According to r2SCAN+U, Ba2Mg2MnF10 in C2/m has a crystal density of 4.57 g/cm3 and a decomposition energy ΔEd (compound minus competing phases) of -1 meV per atom.

At the r2SCAN level, Hg16Cd15MoO16Se16 in P1 shows a crystal density of 7.79 g/cm3, a decomposition energy ΔEd (compound minus competing phases) of 185 meV per atom, an atomisation energy per atom of 2.43 eV per atom and a total DOS at the Fermi energy of 0.04 per eV per atom.

According to r2SCAN, Ti2Nb5Mo4 in C2/m has a crystal density of 8.49 g/cm3, a decomposition energy ΔEd (compound minus competing phases) of 31 meV per atom, an atomisation energy per atom of 5.90 eV per atom and a total DOS at the Fermi energy of 1.08 per eV per atom.

According to r2SCAN, iridium diboride in Pmmn has a crystal density of 12.43 g/cm3, a decomposition energy ΔEd (compound minus competing phases) of 58 meV per atom, an atomisation energy per atom of 6.59 eV per atom and a total DOS at the Fermi energy of 0.26 per eV per atom.

According to r2SCAN, Sr2La2O5 in R-3m has a crystal density of 5.77 g/cm3, a decomposition energy ΔEd (compound minus competing phases) of 29 meV per atom and an atomisation energy per atom of 6.19 eV per atom.

At the r2SCAN level, half-Heusler MgNiSb shows a crystal density of 6.19 g/cm3, a decomposition energy ΔEd (compound minus competing phases) of -50 meV per atom, an atomisation energy per atom of 3.41 eV per atom and a total DOS at the Fermi energy of 0.48 per eV per atom.

At the r2SCAN level, Sr2Cu3 in Cmce (no spin) shows a crystal density of 5.38 g/cm3, an atomisation energy per atom of 3.04 eV per atom and a total DOS at the Fermi energy of 0.609 per eV per atom.

At the r2SCAN+rVV10 level, CaSb2F8 in C2/m shows a crystal density of 4.24 g/cm3, a decomposition energy ΔEd (compound minus competing phases) of 23 meV per atom and an atomisation energy per atom of 4.33 eV per atom.

At the r2SCAN+rVV10 level, Sr2OS in P4/nmm shows a crystal density of 3.97 g/cm3, a decomposition energy ΔEd (compound minus competing phases) of 141 meV per atom and an atomisation energy per atom of 5.08 eV per atom.

According to r2SCAN, CaZrV2O8 in I-4m2 has a crystal density of 3.97 g/cm3, a decomposition energy ΔEd (compound minus competing phases) of -11 meV per atom and an atomisation energy per atom of 6.37 eV per atom.

According to r2SCAN+rVV10, AgCrP2Se6 in C2 has a crystal density of 4.95 g/cm3, a decomposition energy ΔEd (compound minus competing phases) of -42 meV per atom and an atomisation energy per atom of 3.37 eV per atom.

At the r2SCAN level, Ti2FeRu4RhB2 in P2/m shows a crystal density of 9.13 g/cm3, a decomposition energy ΔEd (compound minus competing phases) of -18 meV per atom, an atomisation energy per atom of 6.29 eV per atom and a total DOS at the Fermi energy of 0.38 per eV per atom.